Calculated properties

La2Pd3AuP4 (P-4m2, no. 115) / r²SCAN / La 5d electron count per atom (filled states): 2.1 / DOS-weighted average of E − E_F over occupied La 5d states: -3.33 eV / La 4f electron count per atom (filled states): 0.2 / DOS-weighted average of E − E_F over occupied La 4f states: -2.15 eV / Pd 4d electron count per atom (filled states): 9.1 / DOS-weighted average of E − E_F over occupied Pd 4d states: -4.01 eV
Mg5Ga2Sn (I4/mcm, no. 140) / r²SCAN / Ga 4s electron count per atom (filled states): 1.6 / DOS-weighted average of E − E_F over occupied Ga 4s states: -6.38 eV / Ga 4p electron count per atom (filled states): 3.4 / DOS-weighted average of E − E_F over occupied Ga 4p states: -2.71 eV / Sn 5s electron count per atom (filled states): 1.8 / DOS-weighted average of E − E_F over occupied Sn 5s states: -7.70 eV
BaZnNiF7 (P21/c, no. 14) / r²SCAN+U / F 2p electron count per atom (filled states): 5.7 / centre of gravity of the occupied F 2p states with respect to the top of the valence band: -2.68 eV
PbPdSi(P2O7)2 (P21/m, no. 11) / r²SCAN / Pb 6s electron count per atom (filled states): 1.9 / centre of gravity of the occupied Pb 6s states with respect to the top of the valence band: -5.62 eV / Pb 6p electron count per atom (filled states): 0.8 / centre of gravity of the occupied Pb 6p states with respect to the top of the valence band: -4.12 eV / Pd 4d electron count per atom (filled states): 8.6 / centre of gravity of the occupied Pd 4d states with respect to the top of the valence band: -1.35 eV
Ba2(C2O4)2·7H2O (C2/c, no. 15) / r²SCAN+rVV10 / O 2p electron count per atom (filled states): 4.9 / centre of gravity of the occupied O 2p states with respect to the top of the valence band: -3.29 eV
La2Ni3RuAs4 (P-4m2, no. 115) / r²SCAN / La 5d electron count per atom (filled states): 2.3 / La 4f electron count per atom (filled states): 0.2 / DOS-weighted average of E − E_F over occupied La 4f states: -2.04 eV / Ni 3d electron count per atom (filled states): 8.9 / DOS-weighted average of E − E_F over occupied Ni 3d states: -2.28 eV / Ru 4d electron count per atom (filled states): 7.4
Ta3RuRh2 (Imma) / r²SCAN / Ta 5d electron count per atom (filled states): 3.8 / DOS-weighted average of E − E_F over occupied Ta 5d states: -2.80 eV / Ru 4d electron count per atom (filled states): 7.3 / DOS-weighted average of E − E_F over occupied Ru 4d states: -2.97 eV / Rh 4d electron count per atom (filled states): 8.2 / DOS-weighted average of E − E_F over occupied Rh 4d states: -3.19 eV
Pd2VO6 (P42/mnm, no. 136) / r²SCAN / Pd 4d electron count per atom (filled states): 7.8 / centre of gravity of the occupied Pd 4d states with respect to the top of the valence band: -4.68 eV / V 3d electron count per atom (filled states): 2.9 / centre of gravity of the occupied V 3d states with respect to the top of the valence band: -3.79 eV / O 2p electron count per atom (filled states): 4.8 / centre of gravity of the occupied O 2p states with respect to the top of the valence band: -4.22 eV
FrTl5I6 (C2/m, no. 12) / r²SCAN+rVV10 / Tl 6s electron count per atom (filled states): 2.0 / centre of gravity of the occupied Tl 6s states with respect to the top of the valence band: -4.04 eV / Tl 6p electron count per atom (filled states): 0.9 / I 5p electron count per atom (filled states): 5.3 / centre of gravity of the occupied I 5p states with respect to the top of the valence band: -1.39 eV
Cs3Na2LaF9 (P-3m1) / r²SCAN / Cs 5p electron count per atom (filled states): 5.9 / DOS-weighted average of E − E_F over occupied Cs 5p states: -4.59 eV / La 5d electron count per atom (filled states): 1.0 / DOS-weighted average of E − E_F over occupied La 5d states: -1.52 eV / La 4f electron count per atom (filled states): 0.2 / DOS-weighted average of E − E_F over occupied La 4f states: -0.66 eV
BaSrAuGe3 (Fmmm, no. 69) / r²SCAN / Ge 4p electron count per atom (filled states): 3.4 / DOS-weighted average of E − E_F over occupied Ge 4p states: -2.92 eV
NdRh4B4 (P42/nmc, no. 137) / r²SCAN / Nd 5d electron count per atom (filled states): 2.1 / DOS-weighted average of E − E_F over occupied Nd 5d states: -3.54 eV / Rh 4d electron count per atom (filled states): 8.1 / DOS-weighted average of E − E_F over occupied Rh 4d states: -3.46 eV / B 2p electron count per atom (filled states): 2.4 / DOS-weighted average of E − E_F over occupied B 2p states: -4.56 eV
YSc5N6 (C2/m, no. 12) / r²SCAN / Y 4d electron count per atom (filled states): 1.5 / centre of gravity of the occupied Y 4d states with respect to the top of the valence band: -2.66 eV / Sc 3d electron count per atom (filled states): 1.4 / centre of gravity of the occupied Sc 3d states with respect to the top of the valence band: -2.42 eV / N 2p electron count per atom (filled states): 4.3 / centre of gravity of the occupied N 2p states with respect to the top of the valence band: -2.36 eV
C4H6Cl4Cu4N4 (P21/c, no. 14) / r²SCAN+rVV10 / Cu 3d electron count per atom (filled states): 9.7 / centre of gravity of the occupied Cu 3d states with respect to the top of the valence band: -1.23 eV / C 2p electron count per atom (filled states): 2.6 / centre of gravity of the occupied C 2p states with respect to the top of the valence band: -6.39 eV / N 2p electron count per atom (filled states): 3.2 / centre of gravity of the occupied N 2p states with respect to the top of the valence band: -6.20 eV
Sn3B4O9 (P21/c) / r²SCAN / Sn 5s electron count per atom (filled states): 1.6 / centre of gravity of the occupied Sn 5s states with respect to the top of the valence band: -4.04 eV / Sn 5p electron count per atom (filled states): 1.1 / centre of gravity of the occupied Sn 5p states with respect to the top of the valence band: -3.06 eV / B 2p electron count per atom (filled states): 1.1 / centre of gravity of the occupied B 2p states with respect to the top of the valence band: -6.71 eV
La2ZrFe9 (R-3m) / r²SCAN / La 5d electron count per atom (filled states): 2.9 / DOS-weighted average of E − E_F over occupied La 5d states: -2.29 eV / La 4f electron count per atom (filled states): 0.2 / DOS-weighted average of E − E_F over occupied La 4f states: -1.59 eV / Zr 4d electron count per atom (filled states): 3.0 / DOS-weighted average of E − E_F over occupied Zr 4d states: -2.32 eV
LuCd2SbO6 (R3, no. 146) / r²SCAN / Sb 5s electron count per atom (filled states): 0.7 / centre of gravity of the occupied Sb 5s states with respect to the top of the valence band: -7.64 eV / Sb 5p electron count per atom (filled states): 1.1 / centre of gravity of the occupied Sb 5p states with respect to the top of the valence band: -4.26 eV / O 2p electron count per atom (filled states): 5.1 / centre of gravity of the occupied O 2p states with respect to the top of the valence band: -2.05 eV
ScInTeO6 (P312, no. 149) / r²SCAN / Sc 3d electron count per atom (filled states): 1.1 / centre of gravity of the occupied Sc 3d states with respect to the top of the valence band: -2.69 eV / In 5s electron count per atom (filled states): 0.5 / centre of gravity of the occupied In 5s states with respect to the top of the valence band: -4.83 eV / In 5p electron count per atom (filled states): 0.7 / centre of gravity of the occupied In 5p states with respect to the top of the valence band: -3.17 eV
V3Ru4Cu (R-3m, no. 166) / r²SCAN / V 3d electron count per atom (filled states): 3.8 / DOS-weighted average of E − E_F over occupied V 3d states: -2.90 eV / Ru 4d electron count per atom (filled states): 7.3 / DOS-weighted average of E − E_F over occupied Ru 4d states: -3.28 eV / Cu 3d electron count per atom (filled states): 9.7 / DOS-weighted average of E − E_F over occupied Cu 3d states: -2.93 eV
LaAgAl3 (I-4m2, no. 119) / r²SCAN / Al 3p electron count per atom (filled states): 2.3 / DOS-weighted average of E − E_F over occupied Al 3p states: -2.77 eV
BaLaAu2 (Pmn21, no. 31) / r²SCAN / Au 5d electron count per atom (filled states): 9.7 / DOS-weighted average of E − E_F over occupied Au 5d states: -4.83 eV
C32H32N6O2 (P-1, no. 2) / r²SCAN+rVV10 / N 2p electron count per atom (filled states): 3.5 / centre of gravity of the occupied N 2p states with respect to the top of the valence band: -4.50 eV
ZrPd12In3 (P4/mmm, no. 123) / r²SCAN / Zr 4d electron count per atom (filled states): 2.8 / DOS-weighted average of E − E_F over occupied Zr 4d states: -2.99 eV / Pd 4d electron count per atom (filled states): 9.3 / DOS-weighted average of E − E_F over occupied Pd 4d states: -2.58 eV / In 5s electron count per atom (filled states): 1.1 / DOS-weighted average of E − E_F over occupied In 5s states: -5.77 eV
SnSb11 (P3m1, no. 156) / r²SCAN+rVV10 / Sn 5s electron count per atom (filled states): 1.6 / DOS-weighted average of E − E_F over occupied Sn 5s states: -6.82 eV / Sn 5p electron count per atom (filled states): 2.5 / DOS-weighted average of E − E_F over occupied Sn 5p states: -3.08 eV / Sb 5s electron count per atom (filled states): 1.8 / DOS-weighted average of E − E_F over occupied Sb 5s states: -9.23 eV